an M-phase (P21/c) Hf0.5Zr0.5O2 (001) film with 6 layers of metal ions and vacuum on both sides (Hf and Zr in alternate planes, in-plane lattice relaxed, with areas as cut, bare) was studied in r2SCAN on r2SCAN+rVV10 geometries (remark: not checked against measurements; the film left that phase as it relaxed, and what it became depends on the search), where its excess energy per surface area (mean of both faces, relative to the crystal) equals 1.202 J/m², its energy relative to the bulk monoclinic (P21/c) phase equals 333.0 meV per cation and its magnitude of the difference between its faces' vacuum levels equals 0.00 eV. Within r2SCAN+rVV10, a free-standing (110) film of 2 cation layers cut from tetragonal (P42/nmc) HfO2 (indexed on a 3.6 × 3.6 × 5.2 Å cell, with 2 × (O replaced by 2 F) on each face per 26 Å² cell) (remark: not checked against measurements; the film left that phase as it relaxed, and what it became depends on the search) is found to have an excess energy per surface area (mean of both faces, relative to the crystal and free HF and H2O at 0 K) of -1.543 J/m², an energy relative to the bulk monoclinic (P21/c) phase and free HF and H2O at 0 K of -1124.0 meV per cation and a magnitude of the difference between its faces' vacuum levels of 0.00 eV. an unsupported c-ZrO2(111) film (P-43m, 2 cation layers) (bare) was studied in HSE06 on r2SCAN+rVV10 geometries (remark: not checked against measurements; the film left that phase as it relaxed, and what it became depends on the search), where its excess energy per surface area (mean of both faces, relative to the crystal) equals 1.038 J/m², its energy relative to the bulk monoclinic (P21/c) phase equals 854.8 meV per cation and its magnitude of the difference between its faces' vacuum levels equals 0.00 eV.